Computed values

Calculations on krypton (#225) (at 8 GPa) with rVV10 yield a median energy of the optical transitions of 12.11 eV. Calculations on 2H-tungsten ditelluride (#194) (+1.5% uniaxial strain along [11-20], other dimensions held) with HSE06 hybrid DFT yield a median energy of the optical transitions of 4.036 eV. With MS-PBEl, we obtain for hafnium disulfide (#194) (on the lattice of TiS2) a median energy of the optical transitions of 3.967 eV. With DFT (PBEsol), we obtain for silver aluminum selenide (#115) (-1.5% biaxial strain in the (001) plane) a median energy of the optical transitions of 4.880 eV, an energy relative to the unstrained cell of 2.197 meV/atom and a mean in-plane stress, positive in tension of -0.921 GPa.